First-principles data

WCr2PtN [#123], neutral vacancy on the chromium sublattice, 40-atom supercell, elemental reference states by GGA-PBEsol => E_f 1.0 eV
InGa5AlSb7 [#8], neutral vacancy on the antimony sublattice (site 5 of 7), 42-atom supercell, elemental reference states by PET-OMat-S (machine-learned potential) => E_f 1.6 eV
Sc2C3N6 [C2/m], neutral C vacancy (site 1 of 2), 33-atom cell, from the pure elements by optB88-vdW (remark: doubtful: it includes the strain energy of another functional's geometry) => E_f 2.4 eV
PtAg15 [#187], neutral native silver interstitial, 32-atom cell, Ag-rich growth conditions by PET-MAD-S 1.6 (machine-learned potential) => E_f 3.5 eV
RbK5As2 [P3m1], neutral Cu interstitial, 24-atom cell, from the pure elements by HSE (remark: doubtful: it includes the strain energy of another functional's geometry) => E_f 1.4 eV
SrNiH6 [R-3m], neutral Sr vacancy, 32-atom cell, from the pure elements by MS0 (remark: doubtful: it includes the strain energy of another functional's geometry) => E_f 9.5 eV
BaHfAs2 [#166], neutral hafnium on the barium site, 28-atom supercell, elemental reference states by r2SCAN+SOC (remark: doubtful: it includes the strain energy of another functional's geometry) => E_f 2.4 eV
Co3NiO8 [#166], neutral nickel on the cobalt site, 24-atom supercell, elemental reference states by HSE (remark: doubtful: it includes the strain energy of another functional's geometry) => E_f 0.5 eV
HgCdSTe [#160], neutral cadmium on the mercury site, 28-atom supercell, elemental reference states by N12 => E_f -0.8 eV
θ-Al2Cu, neutral aluminum on the copper site, 24-atom cell, Al-rich growth conditions by PET-MAD-S 1.6 (machine-learned potential) => E_f 0.4 eV
Zr3GeSi [#12], neutral vacancy on the zirconium sublattice (next to 4 Ge and 2 Si), 30-atom supercell, elemental reference states by PET-OMat-S (machine-learned potential) => E_f 3.8 eV
SrYBS4 [#11], neutral sulfur on the boron site, 28-atom supercell, elemental reference states by r2SCAN+D3(BJ)-ATM => E_f 3.9 eV
Sc2Cu3Al [P63/mmc], neutral Al-on-Sc antisite, 36-atom cell, from the pure elements by MACE-MPA-0 (machine-learned potential) => E_f 0.3 eV
Ge10SiC [#8], neutral vacancy on the germanium sublattice (site 8 of 10), 36-atom supercell, elemental reference states by HSE (remark: doubtful: it includes the strain energy of another functional's geometry) => E_f 2.1 eV
Pb3Se2Te [#164], neutral vacancy on the lead sublattice (next to 6 Se), 24-atom supercell, elemental reference states by LDA => E_f 2.0 eV
Ag8Al3 [C2/m], neutral Ag vacancy (site 2 of 4), 33-atom cell, Al-rich by LDA (remark: doubtful: it includes the strain energy of another functional's geometry) => E_f 0.9 eV
Au3Ag5In4 [#156], neutral vacancy on the silver sublattice (next to 9 Ag and 3 In), 48-atom supercell, elemental reference states by r2SCAN+D3(BJ)-ATM => E_f 0.7 eV
MgYSc2O [#123], neutral native scandium interstitial, 30-atom supercell, elemental reference states by HSE (remark: doubtful: it includes the strain energy of another functional's geometry) => E_f 4.0 eV
Y5Ge3 [#69], neutral interstitial hydrogen, 32-atom cell, Y-rich growth conditions by r2SCAN+SOC (remark: doubtful: it includes the strain energy of another functional's geometry) => E_f -1.2 eV
KNaMg2P2 [P4mm], neutral K-on-Na antisite, 24-atom cell, from the pure elements by LDA => E_f -0.2 eV
SrPdF6 [R-3], neutral Sr vacancy, 32-atom cell, from the pure elements by r²SCAN => E_f 13.8 eV
Rb3CrH6 [#225], neutral vacancy on the rubidium sublattice (12-fold site), 40-atom supercell, elemental reference states by LDA (remark: doubtful: it includes the strain energy of another functional's geometry) => E_f 2.6 eV
Pd3Sb2 [#72], neutral vacancy on the antimony sublattice, 30-atom cell, Pd-rich growth conditions by r2SCAN+SOC (remark: doubtful: it includes the strain energy of another functional's geometry) => E_f 1.1 eV
CsKIn2I4 [#10], neutral vacancy on the indium sublattice (site 1 of 2), 32-atom supercell, elemental reference states by r2SCAN+rVV10 => E_f 0.9 eV